Computed values

[r2SCAN] Cr2Sb3 in #12: formation energy = 0.00 eV atom⁻¹
[r2SCAN] Mg2IrAg in #123: resistivity × MFP, worst axis = 14.2 ×10⁻¹⁶ Ω m²
[r2SCAN+rVV10] YbMg2Bi2 in P-3m1: free-carrier plasma frequency = 0.40 eV, r.m.s. Fermi speed = 1.90 ×10⁵ m/s, λ × ρ_0 = 781 ×10⁻¹⁶ Ω m², smallest intraband plasma frequency = 0.23 eV, maximum Drude plasma frequency = 0.46 eV, product of resistivity and electron mean free path along the most favourable axis = 636 ×10⁻¹⁶ Ω m²
[r2SCAN] Ba5Au2Ga in #140: smallest gold–gold separation d_min = 3.00 Å, Ba–Au nearest-neighbor distance = 3.45 Å, Ba–Ga nearest-neighbor distance = 3.70 Å
[r2SCAN] Ti2AuIn in #123: formation energy = -0.40 eV atom⁻¹
[r2SCAN+rVV10] Rb2Li2ThTe4 in C2/m: occupied Te 5s band centre relative to the VBM = -9.62 eV, per-atom electron population of the occupied Te(5p) states = 4.9, occupied Te 5p band centre relative to the VBM = -1.23 eV
[r2SCAN] La2PtIn in #63: Im ε_inter at ħω = 3 eV = 7.7, Im ε_inter at ħω = 5 eV = 6.6
[r2SCAN+rVV10] KYCl4 in P2/c: electron effective mass at 10° from [10−1] = 4.2 m0, electron effective mass along the b axis = 5.8 m0, electron effective mass at 9° from [101] = 9.0 m0
[r2SCAN+rVV10] C21H15F2NO in #4: per-atom electron population of the occupied C(2p) states = 2.7, occupied C 2p band centre relative to the VBM = -4.70 eV, per-atom electron population of the occupied H(1s) states = 0.7, occupied H 1s band centre relative to the VBM = -5.49 eV, per-atom electron population of the occupied O(2p) states = 4.1, occupied O 2p band centre relative to the VBM = -4.38 eV
[r2SCAN] titanium niobium oxide in #1: bulk elastic modulus = 167 GPa
[r2SCAN] Na5TaO5 in #15: first-order pressure coefficient of the electronic gap = 30.3 meV/GPa, calculated bandgap volume deformation potential α_V = -1.85 eV, calculated direct-gap volume deformation potential a_V = -1.85 eV, bulk modulus = 61.0 GPa
[r2SCAN+U] Mg3Cr4(PO4)6 in P-1: per-atom electron population of the occupied Cr(3d) states = 4.0, occupied Cr 3d band centre relative to the VBM = -2.52 eV, per-atom electron population of the occupied P(3p) states = 1.0, occupied P 3p band centre relative to the VBM = -6.01 eV, per-atom electron population of the occupied O(2p) states = 5.1, occupied O 2p band centre relative to the VBM = -3.80 eV
[r2SCAN] La2Fe3Co in #166: unscreened Drude plasma frequency ħω_p = 3.56 eV, smallest eigenvalue of the unscreened plasma frequency tensor = 3.50 eV, lowest-energy plasmon = 12.68 eV, plasmonic quality factor −ε_1/ε_2 at 633 nm = 0.09, fraction of incident sunlight absorbed by an opaque specimen = 40 %, luminous transmittance T_lum for a 10 nm thin film = 20 %
[r2SCAN+rVV10] C10H6Cu2N4 in C2/c: K/G = 3.03, longitudinal sound velocity = 3.27 km/s, shear sound velocity = 1.56 km/s, mean sound velocity v_m = 1.76 km/s, Debye temperature = 234 K, minimum lattice thermal conductivity κ_min = 0.71 W m⁻¹ K⁻¹
[r2SCAN+SOC] C4H10Cl2N10Zn in #15: r²SCAN energy gap with spin-orbit interaction = 4.70 eV
[r2SCAN+U] La2Cu2O5 in P-1: average QTAIM atomic volume of La = 17.6 Å^3, average QTAIM atomic volume of Cu = 9.8 Å^3, average QTAIM atomic volume of O = 12.4 Å^3